Calculated properties

| Crystal | Space group | System | Functional | Remark | Result |
|---|---|---|---|---|---|
| TaNb6Pd | Pm-3, No. 200 | - | PBEsol | - | density of states within about 0.2 eV of the Fermi level 1.372 states/eV per atom; shear modulus (Hill average) 60.28 GPa; Young's modulus (Hill average) 163.8 GPa; elastic constant C11 293.3 GPa; elastic constant C12 143.3 GPa; elastic constant C44 52.07 GPa |
| Gd3AlC | Pm-3m, No. 221 | -2.4% biaxial strain in the (001) plane | optB88-vdW+U+SOC | - | density of states within about 0.2 eV of the Fermi level 0.509 states/eV per atom; largest spin moment on one atom 6.864 μB; largest orbital moment on one atom, in size 0.006 μB |
| Cs3O4F | I4/mmm, No. 139 | on the lattice of Rb3O4F | PBEsol | - | density of states within about 0.2 eV of the Fermi level 1.057 states/eV per atom |
| V4GaC2P | P-6m2 | - | OFR2 | - | density of states within about 0.2 eV of the Fermi level 0.521 states/eV per atom |
| MgY2Rh | P4/mmm | - | PBEsol | - | density of states within about 0.2 eV of the Fermi level 0.840 states/eV per atom; shear modulus (Hill average) 21.35 GPa; Young's modulus (Hill average) 56.93 GPa; elastic constant C11 105.6 GPa; elastic constant C12 57.04 GPa; elastic constant C13 50.24 GPa |
| SrPdCu4 | P-6m2, No. 187 | - | vdW-DF-cx | - | density of states within about 0.2 eV of the Fermi level 0.275 states/eV per atom |
| Ir2ZnAl | P4/mmm, No. 123 | - | WC | - | density of states within about 0.2 eV of the Fermi level 0.246 states/eV per atom; mean Fermi velocity 8.845 10⁵ m/s |
| IrCoCu2Al4 | Cmm2, No. 35 | - | HSE06 | - | density of states within about 0.2 eV of the Fermi level 0.059 states/eV per atom |
| TaRh2Zn | I4/mmm, No. 139 | - | r²SCAN+D3(BJ)+SOC | - | density of states within about 0.2 eV of the Fermi level 0.295 states/eV per atom; mean Fermi velocity 6.605 10⁵ m/s |
| CrGe2 | I4/mmm, No. 139 | on the lattice of CrSi2 | LAK | - | density of states within about 0.2 eV of the Fermi level 0.091 states/eV per atom |
| Sr2Zn3Al | P-6m2, No. 187 | - | HISS | - | density of states within about 0.2 eV of the Fermi level 0.499 states/eV per atom |
| Y2SbTe | P4/mmm, No. 123 | on the lattice of In2SbTe | LDA+SOC | - | density of states within about 0.2 eV of the Fermi level 0.393 states/eV per atom; mean Fermi velocity 6.932 10⁵ m/s |
| In | I4/mmm, No. 139 | +2% uniaxial strain along [001] | HISS | - | density of states within about 0.2 eV of the Fermi level 0.352 states/eV per atom; mean Fermi velocity 18.49 10⁵ m/s |
| Ti6GaSi | P-6m2, No. 187 | - | LDA (VWN) | - | density of states within about 0.2 eV of the Fermi level 0.779 states/eV per atom |
| CaPbO2S | P4mm | - | rMS-RPBEl | - | density of states within about 0.2 eV of the Fermi level 0.206 states/eV per atom |
| LiB | P63/mmc | on the lattice of IrB | r²SCAN | - | density of states within about 0.2 eV of the Fermi level 0.423 states/eV per atom; mean Fermi velocity 6.243 10⁵ m/s |
| NiPtCu8 | P4/m | +0.8% biaxial strain in the (001) plane | PBEsol | doubtful | density of states within about 0.2 eV of the Fermi level 0.454 states/eV per atom |
| CoMo3 | Immm, No. 71 | +0.5% uniaxial strain along [001] | r²SCAN | - | density of states within about 0.2 eV of the Fermi level 0.743 states/eV per atom; mean Fermi velocity 4.571 10⁵ m/s; spin polarisation near the Fermi level 6.56 %; largest spin moment on one atom 1.861 μB |
| Ti2TaAl5 | Pmm2, No. 25 | - | MS-B86bl | - | density of states within about 0.2 eV of the Fermi level 0.452 states/eV per atom |
| MoAl2 | Cmcm, No. 63 | - | HSE06 | - | density of states within about 0.2 eV of the Fermi level 0.179 states/eV per atom |
| Ti2Ru3Al | P4/mmm, No. 123 | +3.6% biaxial strain in the (001) plane, other dimensions held | PBEsol | doubtful | density of states within about 0.2 eV of the Fermi level 0.506 states/eV per atom |
| Zr2SnC MAX phase | - | - | PBEsol | - | density of states within about 0.2 eV of the Fermi level 0.393 states/eV per atom |
| RhSn2 | Fm-3m, No. 225 | on the lattice of PtSn2 | MS-B86bl | - | density of states within about 0.2 eV of the Fermi level 0.412 states/eV per atom; mean Fermi velocity 8.114 10⁵ m/s |
| Nb2IrPt5 | I4/mmm | -2% uniaxial strain along [100] | r²SCAN | - | density of states within about 0.2 eV of the Fermi level 0.887 states/eV per atom; energy relative to the unstrained cell 6.887 meV/atom; uniaxial stress, positive in tension -7.401 GPa |